Zr<sub>5</sub>Al<sub>2</sub>B<sub>3</sub> in R-3m (at the lattice parameters of Zr<sub>5</sub>Al<sub>2</sub>C<sub>3</sub>) was studied in HSE06, where its N(E) within ~0.2 eV of E<sub>F</sub> equals 0.491 states/eV per atom.
KAgCl<sub>3</sub> in R-3c ((0001) in-plane biaxial strain of -1.6%) was studied in HSE06 (remark: doubtful: the run may have ended in a false, metastable or unconverged electronic or spin state), where its N(E) within ~0.2 eV of E<sub>F</sub> equals 0.217 states/eV per atom.
Within BEEF-vdW, Eu2CuAu3Ge4 in C222 is found to have a N(E) within ~0.2 eV of E<sub>F</sub> of 0.818 states/eV per atom, a degree of spin polarisation around E<sub>F</sub> of 64.17 % and a max. atomic spin moment m<sub>s</sub> of 6.554 μ_B.
Within PBEsol, Li<sub>2</sub>CdSn in Fm-3m (at the lattice parameters of Li<sub>2</sub>CdGe) is found to have a N(E) within ~0.2 eV of E<sub>F</sub> of 0.289 states/eV per atom, an average Fermi velocity of 9.806 10⁵ m/s, a Voigt–Reuss–Hill shear modulus of 32.85 GPa, an E<sub>Hill</sub> of 85.24 GPa, an elastic tensor component C<sub>11</sub> of 87.08 GPa and an elastic tensor component C<sub>12</sub> of 61.64 GPa.
Sc2InO in R-3m was studied in r2SCAN, where its N(E) within ~0.2 eV of E<sub>F</sub> equals 0.301 states/eV per atom and its average Fermi velocity equals 5.037 10⁵ m/s.
Within r2SCAN, MnFeGe in P6<sub>3</sub>/mmc (under 6 GPa pressure) is found to have a N(E) within ~0.2 eV of E<sub>F</sub> of 1.013 states/eV per atom, a degree of spin polarisation around E<sub>F</sub> of -69.66 % and a max. atomic spin moment m<sub>s</sub> of 3.448 μ_B.
ZrTaGa<sub>4</sub> in P6/mmm (at the lattice parameters of ZrScGa<sub>4</sub>) was studied in r2SCAN+SOC, where its N(E) within ~0.2 eV of E<sub>F</sub> equals 0.643 states/eV per atom.
BaSrTa<sub>2</sub>O<sub>6</sub> in P4/mmm was studied in optB86b-vdW, where its N(E) within ~0.2 eV of E<sub>F</sub> equals 0.246 states/eV per atom.